Relaxed structures from a DFT study of Fe at the Σ3 (112)[1-10] symmetric tilt grain boundary in fcc Cu

They can include metastable forms and reference structures, such as a clean host or a free molecule. Learned potentials proposed many of the starting structures, and made any amorphous part.

A periodic cell (Cu231Fe, net moment 3.1 μB), relaxed in r2SCAN with the first 20 atoms held:
232
Lattice="5.0567 6.1932 0 -5.0567 6.1932 0 0 0 42.5377" pbc="T T T"
Cu 0 0.061 0.922
Cu -1.264 4.151 0.874
Cu 1.264 4.15 0.874
Cu -2.528 6.254 0.922
Cu 0 6.254 0.922
Cu 2.528 6.254 0.922
Cu -1.264 10.344 0.874
Cu 1.264 10.344 0.874
Cu -2.529 3.63 40.982
Cu 0 3.63 40.982
Cu 2.529 3.63 40.982
Cu 0 9.823 40.982
Cu -3.793 5.758 41.424
Cu -1.264 5.758 41.424
Cu 1.264 5.758 41.424
Cu 3.793 5.758 41.424
Cu -1.264 1.926 42.401
Cu 1.264 1.926 42.401
Cu -1.264 8.119 42.401
Cu 1.264 8.119 42.401
Cu 0.001 2.331 2.025
Cu -2.527 8.524 2.025
Cu 0.002 8.524 2.025
Cu 2.53 8.524 2.025
Cu -3.791 6.584 2.96
Cu -1.262 6.584 2.96
Cu 1.266 6.584 2.96
Cu 3.795 6.584 2.959
Cu -2.525 4.499 3.235
Cu 0.004 4.499 3.236
Cu 2.532 4.499 3.236
Cu 0.003 10.692 3.236
Cu -1.261 2.541 4.211
Cu 1.267 2.541 4.211
Cu -1.261 8.734 4.211
Cu 1.267 8.734 4.211
Cu 0.002 0.494 5.033
Cu -2.526 6.687 5.034
Cu 0.002 6.687 5.033
Cu 2.53 6.687 5.033
Cu -1.263 4.623 5.556
Cu 1.266 4.623 5.557
Cu -1.263 10.816 5.557
Cu 1.266 10.816 5.556
Cu 0.002 2.59 6.399
Cu -2.527 8.783 6.399
Cu 0.002 8.783 6.399
Cu 2.53 8.783 6.399
Cu -3.792 6.714 7.161
Cu -1.264 6.714 7.161
Cu 1.265 6.714 7.16
Cu 3.793 6.714 7.16
Cu -2.53 4.654 7.803
Cu -0.002 4.654 7.804
Cu 2.527 4.654 7.804
Cu -0.001 10.847 7.804
Cu -1.265 2.602 8.586
Cu 1.263 2.602 8.586
Cu -1.266 8.795 8.586
Cu 1.263 8.795 8.586
Cu -0.003 0.536 9.324
Cu -2.531 6.729 9.325
Cu -0.002 6.729 9.324
Cu 2.526 6.729 9.325
Cu -3.796 4.669 10.016
Cu -1.268 4.669 10.016
Cu 1.261 4.67 10.016
Cu 3.789 4.669 10.016
Cu -0.003 2.611 10.774
Cu -2.532 8.805 10.775
Cu -0.003 8.804 10.775
Cu 2.525 8.805 10.775
Cu -3.798 6.742 11.503
Cu -1.267 6.742 11.503
Cu 1.26 6.743 11.504
Cu 3.788 6.743 11.504
Cu -2.534 4.68 12.212
Cu -0.005 4.68 12.211
Cu 2.523 4.681 12.211
Cu -0.005 10.873 12.211
Cu -1.27 2.621 12.97
Cu 1.259 2.621 12.97
Cu -1.27 8.814 12.97
Cu 1.259 8.814 12.97
Cu -0.007 0.56 13.688
Cu -2.535 6.753 13.684
Cu -0.006 6.753 13.688
Cu 2.522 6.754 13.688
Cu -3.801 4.689 14.398
Cu -1.271 4.689 14.398
Cu 1.257 4.69 14.398
Cu 3.785 4.69 14.398
Cu -0.008 2.629 15.176
Cu -2.536 8.823 15.176
Cu -0.007 8.822 15.176
Cu 2.521 8.823 15.176
Cu -3.8 6.767 15.865
Cu -1.274 6.767 15.864
Cu 1.257 6.767 15.87
Cu 3.783 6.767 15.87
Cu -2.538 4.697 16.571
Cu -0.008 4.697 16.573
Cu 2.519 4.699 16.575
Cu -0.01 10.891 16.574
Cu -1.275 2.641 17.404
Cu 1.254 2.642 17.403
Cu -1.274 8.835 17.403
Cu 1.255 8.834 17.404
Cu -0.008 0.59 18.028
Cu -2.539 6.785 18.03
Cu -0.013 6.784 18.027
Cu 2.518 6.785 18.039
Cu -3.801 4.709 18.733
Cu -1.277 4.709 18.732
Cu 1.252 4.706 18.736
Cu 3.783 4.706 18.736
Cu -0.015 2.685 19.703
Cu -2.54 8.883 19.704
Cu -0.009 8.879 19.705
Cu 2.517 8.877 19.715
Cu 1.243 6.742 20.155
Cu 3.791 6.741 20.156
Cu -3.799 6.754 20.155
Cu -1.281 6.755 20.154
Cu -1.278 4.414 21.121
Cu 1.248 4.391 21.127
Cu -1.274 10.585 21.128
Cu 1.252 10.607 21.122
Cu -1.27 2.191 22.103
Cu 1.252 2.167 22.116
Cu -1.279 8.36 22.116
Cu 1.244 8.383 22.105
Cu -0.007 0.07 22.213
Cu -2.541 6.26 22.214
Cu -0.018 6.263 22.212
Fe 2.516 6.272 22.217
Cu -2.542 3.984 23.287
Cu -0.01 3.986 23.289
Cu 2.515 3.966 23.292
Cu -0.018 10.179 23.289
Cu -3.806 5.903 24.252
Cu -1.278 5.903 24.251
Cu 1.248 5.903 24.26
Cu 3.782 5.903 24.261
Cu -0.015 1.802 24.47
Cu -2.543 7.987 24.488
Cu -0.014 7.995 24.471
Cu 2.514 8.001 24.471
Cu -1.277 3.743 25.477
Cu 1.249 3.739 25.479
Cu -1.278 9.932 25.479
Cu 1.249 9.936 25.477
Cu -2.541 5.779 26.318
Cu -0.017 5.779 26.324
Cu 2.515 5.778 26.32
Cu -0.009 11.972 26.325
Cu -1.277 1.655 26.809
Cu 1.251 1.654 26.811
Cu -1.275 7.847 26.812
Cu 1.253 7.848 26.809
Cu -2.54 3.681 27.668
Cu -0.012 3.681 27.668
Cu 2.516 3.682 27.67
Cu -0.012 9.874 27.668
Cu -3.801 5.755 28.441
Cu -1.277 5.754 28.441
Cu 1.253 5.755 28.438
Cu 3.782 5.755 28.438
Cu -0.009 1.624 29.069
Cu -2.537 7.817 29.068
Cu -0.009 7.817 29.069
Cu 2.519 7.815 29.068
Cu -1.273 3.676 29.856
Cu 1.255 3.677 29.858
Cu -1.273 9.87 29.858
Cu 1.255 9.87 29.856
Cu -2.536 5.746 30.602
Cu -0.008 5.746 30.598
Cu 2.52 5.745 30.598
Cu -0.008 11.939 30.598
Cu -1.271 1.615 31.285
Cu 1.258 1.615 31.286
Cu -1.271 7.808 31.286
Cu 1.258 7.808 31.285
Cu -2.535 3.675 32.045
Cu -0.007 3.675 32.046
Cu 2.522 3.675 32.047
Cu -0.006 9.868 32.046
Cu -3.799 5.74 32.778
Cu -1.269 5.74 32.778
Cu 1.258 5.74 32.776
Cu 3.787 5.74 32.776
Cu -0.004 1.611 33.483
Cu -2.533 7.804 33.484
Cu -0.005 7.804 33.483
Cu 2.524 7.805 33.483
Cu -1.269 3.673 34.242
Cu 1.26 3.673 34.242
Cu -1.268 9.866 34.242
Cu 1.26 9.866 34.242
Cu -2.532 5.736 34.96
Cu -0.003 5.736 34.961
Cu 2.525 5.736 34.96
Cu -0.004 11.929 34.961
Cu -1.267 1.609 35.672
Cu 1.262 1.609 35.672
Cu -1.267 7.802 35.672
Cu 1.262 7.803 35.672
Cu -2.531 3.671 36.448
Cu -0.002 3.671 36.448
Cu 2.526 3.671 36.448
Cu -0.002 9.864 36.448
Cu -3.794 5.73 37.14
Cu -1.266 5.73 37.14
Cu 1.263 5.73 37.14
Cu 3.791 5.73 37.14
Cu 0 1.608 37.849
Cu -2.529 7.801 37.849
Cu 0 7.801 37.849
Cu 2.528 7.801 37.848
Cu -1.265 3.668 38.676
Cu 1.264 3.668 38.676
Cu -1.264 9.861 38.676
Cu 1.264 9.861 38.676
Cu -2.528 5.72 39.304
Cu 0 5.72 39.304
Cu 2.529 5.72 39.305
Cu 0 11.913 39.304
Cu -1.263 1.606 40.011
Cu 1.266 1.606 40.011
Cu -1.262 7.8 40.011
Cu 1.266 7.8 40.011

A periodic cell (Cu231Fe, net moment 3.1 μB), relaxed in r2SCAN with the first 20 atoms held:
232
Lattice="5.0567 6.1932 0 -5.0567 6.1932 0 0 0 42.5377" pbc="T T T"
Cu 0 0.061 0.922
Cu -1.264 4.151 0.874
Cu 1.264 4.15 0.874
Cu -2.528 6.254 0.922
Cu 0 6.254 0.922
Cu 2.528 6.254 0.922
Cu -1.264 10.344 0.874
Cu 1.264 10.344 0.874
Cu -2.529 3.63 40.982
Cu 0 3.63 40.982
Cu 2.529 3.63 40.982
Cu 0 9.823 40.982
Cu -3.793 5.758 41.424
Cu -1.264 5.758 41.424
Cu 1.264 5.758 41.424
Cu 3.793 5.758 41.424
Cu -1.264 1.926 42.401
Cu 1.264 1.926 42.401
Cu -1.264 8.119 42.401
Cu 1.264 8.119 42.401
Cu 0.001 2.324 2.026
Cu -2.527 8.518 2.026
Cu 0.001 8.518 2.026
Cu 2.53 8.518 2.026
Cu -3.791 6.568 2.956
Cu -1.262 6.568 2.956
Cu 1.266 6.568 2.956
Cu 3.794 6.568 2.956
Cu -2.525 4.482 3.248
Cu 0.003 4.482 3.248
Cu 2.531 4.482 3.248
Cu 0.003 10.675 3.248
Cu -1.262 2.512 4.214
Cu 1.267 2.512 4.214
Cu -1.262 8.706 4.213
Cu 1.266 8.706 4.214
Cu 0.001 0.455 5.03
Cu -2.527 6.648 5.03
Cu 0.001 6.648 5.03
Cu 2.53 6.648 5.03
Cu -1.263 4.583 5.566
Cu 1.265 4.583 5.566
Cu -1.264 10.776 5.566
Cu 1.265 10.776 5.566
Cu 0 2.543 6.401
Cu -2.528 8.736 6.401
Cu 0 8.737 6.401
Cu 2.529 8.737 6.401
Cu -3.793 6.663 7.16
Cu -1.265 6.663 7.16
Cu 1.263 6.663 7.16
Cu 3.792 6.663 7.16
Cu -2.53 4.6 7.81
Cu -0.003 4.601 7.81
Cu 2.526 4.6 7.809
Cu -0.002 10.794 7.81
Cu -1.267 2.544 8.588
Cu 1.262 2.543 8.588
Cu -1.267 8.737 8.588
Cu 1.262 8.737 8.588
Cu -0.003 0.474 9.325
Cu -2.532 6.668 9.325
Cu -0.003 6.668 9.325
Cu 2.525 6.667 9.325
Cu -1.269 4.605 10.022
Cu 1.26 4.605 10.02
Cu -1.269 10.798 10.02
Cu 1.259 10.798 10.02
Cu -0.005 2.543 10.776
Cu -2.533 8.736 10.777
Cu -0.005 8.736 10.777
Cu 2.523 8.736 10.776
Cu -3.798 6.67 11.504
Cu -1.27 6.67 11.505
Cu 1.258 6.67 11.505
Cu 3.787 6.671 11.505
Cu -2.536 4.605 12.216
Cu -0.006 4.605 12.216
Cu 2.522 4.605 12.215
Cu -0.007 10.799 12.215
Cu -1.271 2.542 12.971
Cu 1.257 2.542 12.971
Cu -1.271 8.735 12.971
Cu 1.257 8.735 12.971
Cu -0.008 0.478 13.688
Cu -2.537 6.671 13.688
Cu -0.008 6.671 13.688
Cu 2.521 6.671 13.688
Cu -1.273 4.605 14.401
Cu 1.256 4.604 14.402
Cu -1.273 10.797 14.401
Cu 1.254 10.797 14.402
Cu -0.01 2.541 15.176
Cu -2.538 8.735 15.176
Cu -0.008 8.734 15.176
Cu 2.519 8.734 15.176
Cu -3.804 6.675 15.866
Cu -1.274 6.676 15.866
Cu 1.255 6.676 15.866
Cu 3.783 6.673 15.867
Cu -2.54 4.603 16.577
Cu -0.01 4.603 16.577
Cu 2.517 4.603 16.58
Cu -0.011 10.796 16.581
Cu -1.276 2.537 17.398
Cu 1.254 2.543 17.404
Cu -1.276 8.737 17.399
Cu 1.251 8.736 17.404
Cu -0.011 0.49 18.031
Cu -2.541 6.68 18.026
Cu -0.012 6.68 18.026
Cu 2.515 6.683 18.031
Cu -1.277 4.592 18.735
Cu 1.252 4.604 18.746
Cu -1.277 10.801 18.743
Cu 1.251 10.797 18.746
Cu -0.008 2.58 19.7
Cu -2.53 8.766 19.707
Cu -0.023 8.766 19.708
Cu 2.511 8.773 19.7
Cu -1.277 6.625 20.137
Cu -3.804 6.654 20.149
Cu 1.251 6.655 20.149
Cu 3.78 6.665 20.147
Cu -1.277 4.243 21.127
Cu 1.262 4.243 21.135
Cu 1.242 10.435 21.135
Cu -1.276 10.479 21.129
Cu -1.279 2.046 22.195
Cu 1.254 2.039 22.213
Cu -2.546 6.107 22.153
Cu -0.01 6.107 22.153
Cu 2.514 6.141 22.164
Fe -1.28 8.239 22.176
Cu 1.245 8.231 22.215
Cu -0.013 12.335 22.164
Cu -2.542 3.904 23.312
Cu -0.016 3.905 23.311
Cu 2.511 3.928 23.313
Cu -0.011 10.121 23.314
Cu -3.8 5.904 24.209
Cu -1.279 5.9 24.202
Cu 1.243 5.904 24.208
Cu 3.778 5.903 24.21
Cu -0.015 1.781 24.578
Cu -2.539 7.983 24.575
Cu -0.02 7.983 24.576
Cu 2.513 7.974 24.579
Cu -1.279 3.774 25.5
Cu 1.248 3.775 25.499
Cu -1.279 9.971 25.5
Cu 1.251 9.969 25.499
Cu -2.54 5.836 26.296
Cu -0.015 5.836 26.296
Cu 2.512 5.836 26.295
Cu -0.011 12.03 26.295
Cu -1.277 1.702 26.869
Cu 1.252 1.705 26.869
Cu -1.277 7.896 26.871
Cu 1.251 7.898 26.869
Cu -2.541 3.745 27.685
Cu -0.012 3.745 27.685
Cu 2.517 3.744 27.684
Cu -0.013 9.938 27.684
Cu -3.804 5.813 28.436
Cu -1.275 5.812 28.437
Cu 1.253 5.813 28.436
Cu 3.781 5.813 28.434
Cu -0.01 1.678 29.1
Cu -2.538 7.872 29.101
Cu -0.009 7.872 29.101
Cu 2.519 7.872 29.1
Cu -1.274 3.732 29.869
Cu 1.255 3.732 29.869
Cu -1.274 9.925 29.87
Cu 1.254 9.926 29.869
Cu -2.537 5.796 30.605
Cu -0.009 5.795 30.605
Cu 2.52 5.796 30.603
Cu -0.009 11.989 30.603
Cu -1.272 1.661 31.305
Cu 1.257 1.662 31.304
Cu -1.272 7.855 31.305
Cu 1.257 7.855 31.304
Cu -2.536 3.719 32.056
Cu -0.007 3.719 32.056
Cu 2.521 3.72 32.057
Cu -0.007 9.913 32.057
Cu -3.799 5.78 32.784
Cu -1.271 5.78 32.786
Cu 1.258 5.78 32.784
Cu 3.786 5.78 32.784
Cu -0.005 1.648 33.496
Cu -2.534 7.842 33.496
Cu -0.005 7.842 33.496
Cu 2.523 7.841 33.496
Cu -1.269 3.707 34.25
Cu -1.269 9.9 34.25
Cu 1.259 3.707 34.25
Cu 1.259 9.9 34.25
Cu -2.533 5.766 34.967
Cu -0.004 5.766 34.967
Cu 2.525 5.766 34.967
Cu -0.004 11.96 34.967
Cu -1.267 1.636 35.679
Cu 1.261 1.636 35.679
Cu -1.267 7.829 35.679
Cu 1.261 7.83 35.679
Cu -2.531 3.694 36.455
Cu -0.003 3.695 36.455
Cu 2.526 3.694 36.455
Cu -0.003 9.888 36.455
Cu -3.795 5.75 37.145
Cu -1.266 5.75 37.144
Cu 1.262 5.75 37.144
Cu 3.791 5.75 37.145
Cu -0.001 1.625 37.852
Cu -2.529 7.818 37.852
Cu -0.001 7.818 37.852
Cu 2.527 7.818 37.852
Cu -1.265 3.68 38.681
Cu 1.264 3.68 38.681
Cu -1.265 9.873 38.681
Cu 1.264 9.873 38.681
Cu -2.528 5.73 39.306
Cu 0 5.73 39.305
Cu 2.528 5.73 39.306
Cu 0 11.923 39.306
Cu -1.263 1.612 40.012
Cu 1.265 1.612 40.012
Cu -1.263 7.805 40.012
Cu 1.265 7.805 40.012

A periodic cell (Cu231Fe, net moment 3 μB), relaxed in r2SCAN with the first 20 atoms held:
232
Lattice="5.0567 6.1932 0 -5.0567 6.1932 0 0 0 42.5377" pbc="T T T"
Cu 0 0.061 0.922
Cu -1.264 4.151 0.874
Cu 1.264 4.15 0.874
Cu -2.528 6.254 0.922
Cu 0 6.254 0.922
Cu 2.528 6.254 0.922
Cu -1.264 10.344 0.874
Cu 1.264 10.344 0.874
Cu -2.529 3.63 40.982
Cu 0 3.63 40.982
Cu 2.529 3.63 40.982
Cu 0 9.823 40.982
Cu -3.793 5.758 41.424
Cu -1.264 5.758 41.424
Cu 1.264 5.758 41.424
Cu 3.793 5.758 41.424
Cu -1.264 1.926 42.401
Cu 1.264 1.926 42.401
Cu -1.264 8.119 42.401
Cu 1.264 8.119 42.401
Cu 0.001 2.325 2.026
Cu -2.527 8.519 2.026
Cu 0.001 8.519 2.026
Cu 2.53 8.519 2.026
Cu -3.791 6.571 2.956
Cu -1.263 6.571 2.957
Cu 1.265 6.571 2.956
Cu 3.794 6.571 2.956
Cu -2.526 4.485 3.246
Cu 0.003 4.485 3.246
Cu 2.531 4.485 3.246
Cu 0.003 10.678 3.246
Cu -1.262 2.517 4.213
Cu 1.266 2.517 4.213
Cu -1.262 8.71 4.213
Cu 1.266 8.71 4.213
Cu 0.001 0.461 5.03
Cu -2.528 6.654 5.031
Cu 0.001 6.654 5.031
Cu 2.529 6.654 5.03
Cu -1.264 4.59 5.564
Cu 1.264 4.59 5.565
Cu -1.264 10.783 5.565
Cu 1.264 10.783 5.565
Cu 0 2.551 6.401
Cu -2.529 8.744 6.401
Cu 0 8.744 6.401
Cu 2.528 8.744 6.401
Cu -3.794 6.671 7.16
Cu -1.266 6.671 7.16
Cu 1.262 6.671 7.16
Cu 3.791 6.671 7.159
Cu -2.532 4.609 7.809
Cu -0.004 4.609 7.809
Cu 2.525 4.609 7.809
Cu -0.003 10.803 7.809
Cu -1.268 2.553 8.588
Cu 1.261 2.553 8.588
Cu -1.268 8.746 8.587
Cu 1.261 8.746 8.588
Cu -0.005 0.484 9.325
Cu -2.533 6.678 9.325
Cu -0.005 6.678 9.325
Cu 2.524 6.678 9.325
Cu -1.27 4.615 10.019
Cu 1.258 4.615 10.02
Cu -1.27 10.808 10.02
Cu 1.258 10.809 10.02
Cu -0.006 2.554 10.776
Cu -2.535 8.747 10.776
Cu -0.006 8.747 10.776
Cu 2.522 8.747 10.776
Cu -3.801 6.682 11.504
Cu -1.272 6.682 11.505
Cu 1.257 6.682 11.504
Cu 3.785 6.682 11.505
Cu -2.537 4.617 12.214
Cu -0.009 4.617 12.214
Cu 2.52 4.617 12.214
Cu -0.009 10.811 12.214
Cu -1.273 2.555 12.971
Cu 1.255 2.555 12.971
Cu -1.273 8.748 12.971
Cu 1.255 8.748 12.971
Cu -0.01 0.492 13.688
Cu -2.54 6.685 13.687
Cu -0.009 6.685 13.687
Cu 2.518 6.685 13.688
Cu -1.275 4.618 14.402
Cu 1.253 4.618 14.4
Cu -1.275 10.812 14.4
Cu 1.253 10.812 14.4
Cu -0.012 2.556 15.177
Cu -2.54 8.749 15.177
Cu -0.012 8.749 15.177
Cu 2.517 8.749 15.178
Cu -3.806 6.69 15.867
Cu -1.277 6.69 15.861
Cu 1.252 6.69 15.867
Cu 3.78 6.691 15.867
Cu -2.543 4.618 16.578
Cu -0.013 4.618 16.578
Cu 2.515 4.619 16.577
Cu -0.014 10.812 16.577
Cu -1.279 2.559 17.405
Cu 1.25 2.558 17.404
Cu -1.279 8.753 17.405
Cu 1.249 8.752 17.404
Cu -0.015 0.506 18.03
Cu -2.54 6.699 18.024
Cu -0.018 6.699 18.024
Cu 2.514 6.7 18.029
Cu -1.279 4.619 18.743
Cu 1.25 4.62 18.74
Cu -1.28 10.815 18.742
Cu 1.248 10.813 18.741
Cu -0.015 2.594 19.707
Cu -2.545 8.79 19.708
Cu -0.017 8.791 19.708
Cu 2.511 8.788 19.708
Cu -3.801 6.666 20.138
Cu -1.28 6.666 20.145
Cu 1.241 6.668 20.137
Cu 3.776 6.671 20.148
Cu -1.281 4.273 21.135
Cu 1.242 4.281 21.127
Cu -1.281 10.474 21.131
Cu 1.251 10.474 21.13
Cu -1.283 2.052 22.204
Cu 1.243 2.063 22.167
Cu 2.498 6.146 22.15
Cu -2.541 6.155 22.167
Cu -0.022 6.155 22.166
Cu -1.282 8.261 22.17
Cu 1.248 8.256 22.17
Cu -0.007 12.341 22.153
Cu -2.548 3.919 23.302
Cu -0.019 3.917 23.3
Cu 2.503 3.912 23.301
Cu -0.015 10.106 23.305
Cu -3.803 5.896 24.21
Cu -1.28 5.888 24.212
Cu 1.243 5.892 24.206
Fe 3.776 5.913 24.196
Cu -0.002 1.794 24.568
Cu -2.539 7.972 24.554
Cu -0.017 7.969 24.554
Cu 2.505 7.985 24.566
Cu -1.28 3.768 25.494
Cu 1.254 3.773 25.496
Cu -1.279 9.951 25.495
Cu 1.244 9.965 25.495
Cu -2.541 5.825 26.299
Cu -0.014 5.826 26.297
Cu 2.513 5.824 26.299
Cu -0.01 12.019 26.301
Cu -1.277 1.696 26.857
Cu 1.254 1.696 26.86
Cu -1.277 7.883 26.863
Cu 1.25 7.888 26.858
Cu -2.542 3.734 27.68
Cu -0.011 3.735 27.68
Cu 2.516 3.732 27.683
Cu -0.013 9.926 27.682
Cu -3.801 5.802 28.44
Cu -1.275 5.8 28.436
Cu 1.251 5.803 28.439
Cu 3.781 5.803 28.434
Cu -0.01 1.669 29.093
Cu -2.538 7.862 29.095
Cu -0.009 7.862 29.094
Cu 2.519 7.862 29.093
Cu -1.274 3.721 29.867
Cu 1.255 3.722 29.867
Cu -1.274 9.917 29.868
Cu 1.254 9.915 29.867
Cu -2.535 5.787 30.605
Cu -0.01 5.787 30.605
Cu 2.52 5.787 30.602
Cu -0.009 11.981 30.602
Cu -1.272 1.653 31.302
Cu 1.257 1.654 31.301
Cu -1.271 7.847 31.3
Cu 1.257 7.847 31.301
Cu -2.536 3.712 32.054
Cu -0.007 3.712 32.054
Cu 2.521 3.712 32.055
Cu -0.007 9.905 32.055
Cu -3.799 5.773 32.782
Cu -1.27 5.773 32.786
Cu 1.258 5.773 32.782
Cu 3.786 5.773 32.783
Cu -0.005 1.642 33.493
Cu -2.533 7.835 33.493
Cu -0.005 7.835 33.493
Cu 2.523 7.835 33.493
Cu -1.269 3.701 34.248
Cu 1.259 3.701 34.248
Cu -1.269 9.894 34.249
Cu 1.259 9.894 34.248
Cu -2.533 5.761 34.966
Cu -0.003 5.761 34.966
Cu 2.524 5.761 34.965
Cu -0.004 11.955 34.965
Cu -1.267 1.632 35.678
Cu 1.261 1.632 35.678
Cu -1.267 7.825 35.678
Cu 1.261 7.825 35.678
Cu -2.531 3.69 36.453
Cu -0.003 3.691 36.453
Cu 2.525 3.69 36.454
Cu -0.002 9.884 36.453
Cu -3.795 5.746 37.144
Cu -1.266 5.746 37.143
Cu 1.262 5.746 37.144
Cu 3.791 5.746 37.143
Cu -0.001 1.622 37.851
Cu -2.529 7.815 37.852
Cu -0.001 7.815 37.852
Cu 2.527 7.815 37.852
Cu -1.265 3.678 38.68
Cu 1.264 3.678 38.68
Cu -1.265 9.871 38.679
Cu 1.264 9.871 38.68
Cu -2.528 5.728 39.306
Cu 0 5.728 39.305
Cu 2.528 5.728 39.306
Cu 0 11.921 39.306
Cu -1.263 1.611 40.012
Cu 1.266 1.611 40.012
Cu -1.263 7.804 40.012
Cu 1.265 7.804 40.012
